Task: estimate the r2SCAN+rVV10 result for RbKSn2O3 (P213).
Answer: magnetic moment 0.0 μB per atom

Task: estimate the DFT-r2SCAN result for monoclinic CsPd₂As₂ (C2/m).
Answer: magnetic moment 0.0 μB per atom

Q: What does DFT-r2SCAN give for hexagonal Ti₃Si (P6₃/mmc)?
A: The magnetic moment is 0.0 μB per atom.

Q: What does DFT-r2SCAN give for MnFeSi2Te2 (C2/m)?
A: The magnetic moment is 0.9 μB per atom.

Q: What does DFT-r2SCAN give for BaCd4Al12Te3Se6S12 (Fmm2)?
A: The magnetic moment is 0.0 μB per atom.

Q: What does DFT-r2SCAN give for rhombohedral GeSb(PO₄)₃ (R3̄)?
A: The magnetic moment is 0.0 μB per atom.

Q: What does DFT-r2SCAN give for triclinic Zr₁₅SbO₇N₁₇ (P1)?
A: The magnetic moment is 0.0 μB per atom.

Task: estimate the DFT-r2SCAN result for triclinic MgAlBO₄ (P1).
Answer: magnetic moment 0.0 μB per atom

Q: What does r2SCAN+rVV10 give for cubic GeB₃₁P₃₂ (P4̄3m)?
A: The magnetic moment is 0.0 μB per atom.

Q: What does DFT-r2SCAN give for LaIr2Ga2 (P4/nmm)?
A: The magnetic moment is 0.0 μB per atom.

Q: What does DFT-r2SCAN give for rhombohedral ordered K₁.₂Li₀.₈BaMgH₆ (R3m)?
A: The magnetic moment is 0.0 μB per atom.

Task: estimate the DFT-r2SCAN result for rhombohedral CdPoO₃ (R3c).
Answer: magnetic moment 0.0 μB per atom

Q: What does r2SCAN+D4 give for tetragonal Hf₃TiPoTe (P4mm) (remark: the magnetic order is undecided)?
A: The magnetic moment is 0.0 μB per atom.

Task: estimate the DFT-r2SCAN result for monoclinic LiAgAu₂Ti₂O₆ (C2/m).
Answer: magnetic moment 0.0 μB per atom

Q: What does DFT-r2SCAN give for orthorhombic Hf₄Au₂Zn (Cmmm)?
A: The magnetic moment is 0.0 μB per atom.

Q: What does r2SCAN+rVV10 give for trigonal ordered GaSb₀.₂₅As₀.₇₅ (P3m1)?
A: The magnetic moment is 0.0 μB per atom.

Q: What does DFT-r2SCAN give for trigonal Er₆Cu₆BeSi₅ (P31m) (remark: 4f moments left out; the magnetic order is undecided)?
A: The magnetic moment is 0.0 μB per atom.

Q: What does DFT-r2SCAN give for tetragonal Pt₆SnTe (I4mm)?
A: The magnetic moment is 0.0 μB per atom.

Task: estimate the DFT-r2SCAN result for tetragonal Ni₂Ge (P4/nmm).
Answer: magnetic moment 0.0 μB per atom

Q: What does DFT-r2SCAN give for trigonal Ca₃Al₇Si₅ (P31m)?
A: The magnetic moment is 0.0 μB per atom.

Task: estimate the HSE06+D3 result for rhombohedral BAs (R3m).
Answer: magnetic moment 0.0 μB per atom

Task: estimate the r2SCAN+U+rVV10 result for monoclinic CuAl₂Si₄O₁₂ (C2) (remark: the magnetic order is undecided).
Answer: magnetic moment 0.1 μB per atom

Task: estimate the DFT-r2SCAN result for rhombohedral Ni₇Al₆Si₂ (R3̄m).
Answer: magnetic moment 0.0 μB per atom

Q: What does DFT-r2SCAN give for tetragonal Li₄Ag₁₁Al (I4/mmm)?
A: The magnetic moment is 0.0 μB per atom.

Q: What does DFT-r2SCAN give for BaScO3 (Pm-3m)?
A: The magnetic moment is 0.2 μB per atom.

Q: What does DFT-r2SCAN give for cubic Sr₂CuVO₆ (Fm3̄m)?
A: The magnetic moment is 0.0 μB per atom.

Task: estimate the DFT-r2SCAN result for tetragonal Ti₃Re₂In₂ (I4/mmm).
Answer: magnetic moment 0.0 μB per atom

Task: estimate the DFT-r2SCAN result for orthorhombic MgZr₄C₂N₃ (Immm).
Answer: magnetic moment 0.0 μB per atom

Q: What does DFT-r2SCAN give for hexagonal Lu₃CuGeS₇ (P6₃)?
A: The magnetic moment is 0.0 μB per atom.

Task: estimate the r2SCAN+rVV10 result for tetragonal Tl₄MgTe₃ (I4/mcm).
Answer: magnetic moment 0.0 μB per atom

Task: estimate the DFT-PBEsol result for cubic KBa₃Ir₂Ta₂O₁₂ (Pn3̄m).
Answer: magnetic moment 0.0 μB per atom

Task: estimate the DFT-r2SCAN result for rhombohedral ordered Cd₀.₅Zn₀.₅SnO₃ (R3).
Answer: magnetic moment 0.0 μB per atom